Calculations on GaEt3 adsorbed on α-cristobalite SiO2(101) with 4.9 F per nm² (coverage 0.61 per nm², intact) with r2SCAN+rVV10 yield a shortest nonbonded Ga···F distance between adsorbate Ga and surface F of 2.54 Å and a largest Ga-C bond length change upon adsorption of 0.010 Å.